Simulation summary

With ωB97M-V//ωB97X-D3(BJ), we obtain for gaseous Ir(NH2NH)F5 (remark: spin-contaminated) a 2S + 1 of the lowest-energy spin state of 2. With ωB97M-V//ωB97X-D3(BJ), we obtain for gaseous PtMe(cod)⁻ (rearranged, anion of: (1,5-cyclooctadiene)(methyl)platinum) a ground-state 2S + 1 value of 1. Calculations on gaseous HfCl(OH)2⁻ (anion of: chlorodihydroxohafnium) with ωB97M-V//ωB97X-D3(BJ) yield a ground-state 2S + 1 value of 1. With ωB97M-V//ωB97X-D3(BJ), we obtain for gaseous Ir(CO)3 a 2S + 1 of the lowest-energy spin state of 2. Calculations on gaseous MoOClBr⁻ (anion of: bromochlorooxomolybdenum) with ωB97M-V//ωB97X-D3(BJ) yield a ground-state 2S + 1 value of 2. Calculations on gaseous MoO2(OEt)⁻ (anion of: ethoxodioxomolybdenum) with ωB97M-V//ωB97X-D3(BJ) yield a ground-state 2S + 1 value of 1. With ωB97M-V//ωB97X-D3(BJ), we obtain for gaseous Hf(OtBu)3⁻ (anion of: tris(tert-butoxo)hafnium) a ground-state 2S + 1 value of 1. With ωB97M-V//ωB97X-D3(BJ), we obtain for gaseous CaBr⁻ (anion of: calcium monobromide) a ground-state 2S + 1 value of 1. Calculations on gaseous Sc(MeCp)2⁺ (cation of: bis(methylcyclopentadienyl)scandium) with ωB97M-V//ωB97X-D3(BJ) yield a ground-state 2S + 1 value of 1. Calculations on gaseous MnBr(CO)5 with ωB97M-V//PBE0-D3(BJ) yield a spin multiplicity of the lowest-energy spin state of 1. Calculations on gaseous Ru(C2H4) (name: (ethylene)ruthenium) with ωB97M-V//ωB97X-D3(BJ) yield a ground-state 2S + 1 value of 3. With ωB97M-V//ωB97X-D3(BJ), we obtain for gaseous TiCl(NH2)⁻ (anion of: amidochlorotitanium) a ground-state 2S + 1 value of 2. Calculations on gaseous ReI3 with ωB97M-V//PBE0-D3(BJ) yield a spin multiplicity of the lowest-energy spin state of 5. Calculations on gaseous Ge(OH) with ωB97M-V//PBE0-D3(BJ) yield a spin multiplicity of the lowest-energy spin state of 2. Calculations on gaseous Sn(O2CH) (name: (formato)tin) with ωB97M-V//ωB97X-D3(BJ) yield a ground-state 2S + 1 value of 2. With ωB97M-V//ωB97X-D3(BJ), we obtain for gaseous IrOBr3 (name: tribromooxoiridium) a ground-state 2S + 1 value of 1. Calculations on gaseous TiCp(NMe2)⁺ (rearranged, cation of: (cyclopentadienyl)(dimethylamido)titanium) with ωB97M-V//ωB97X-D3(BJ) yield a ground-state 2S + 1 value of 2. With ωB97M-V//ωB97X-V, we obtain for gaseous Ru(cymene) (cymene: p-cymene) a 2S + 1 of the lowest-energy spin state of 3. Calculations on gaseous TeI⁻ (anion of: tellurium monoiodide) with ωB97M-V//ωB97X-D3(BJ) yield a ground-state 2S + 1 value of 1. Calculations on gaseous SbHBr⁺ (cation of: bromohydridoantimony) with ωB97M-V//ωB97X-D3(BJ) yield a ground-state 2S + 1 value of 1. Calculations on gaseous RuF6⁻ (anion of: ruthenium hexafluoride) with ωB97M-V//ωB97X-D3(BJ) yield a ground-state 2S + 1 value of 4. With ωB97M-V//ωB97X-D3(BJ), we obtain for gaseous Mo(C2H4)(CO)2⁻ (anion of: dicarbonyl(ethylene)molybdenum) a ground-state 2S + 1 value of 2. With ωB97M-V//ωB97X-D3(BJ), we obtain for gaseous InMe(hfac)⁻ (anion of: (hexafluoroacetylacetonato)(methyl)indium) a ground-state 2S + 1 value of 1. With ωB97M-V//ωB97X-D3(BJ), we obtain for gaseous N(OH)⁺ (cation of: hydroxonitrogen) a ground-state 2S + 1 value of 2. Calculations on gaseous Fe(acac)3 (acac: acetylacetonato) with ωB97M-V//PBE0-D3(BJ) (remark: a ground state's spin is unsure) yield a spin multiplicity of the lowest-energy spin state of 6. Calculations on gaseous BMe with ωB97M-V//PBE0-D3(BJ) yield a spin multiplicity of the lowest-energy spin state of 1. Calculations on gaseous Fe(CO)2⁻ (anion of: dicarbonyliron) with ωB97M-V//ωB97X-D3(BJ) (remark: a ground state's spin is unsure; spin-contaminated) yield a ground-state 2S + 1 value of 2. Calculations on gaseous Mo(iPrCp)H2⁺ (rearranged, cation of: dihydrido(isopropylcyclopentadienyl)molybdenum) with ωB97M-V//ωB97X-D3(BJ) yield a ground-state 2S + 1 value of 3. With ωB97M-V//ωB97X-D3(BJ), we obtain for gaseous Cu(SiH3)(acac) (acac: acetylacetonate) a 2S + 1 of the lowest-energy spin state of 2. With ωB97M-V//PBE0-D3(BJ), we obtain for gaseous Pd(iPr-amd)2 (iPr-amd: N,N'-diisopropylacetamidinato) a spin multiplicity of the lowest-energy spin state of 1. Calculations on gaseous CoCl2(OH) (name: dichloro(hydroxo)cobalt) with ωB97M-V//ωB97X-D3(BJ) yield a ground-state 2S + 1 value of 5. With ωB97M-V//ωB97X-D3(BJ), we obtain for gaseous RuCl3⁻ (anion of: ruthenium trichloride) a ground-state 2S + 1 value of 5.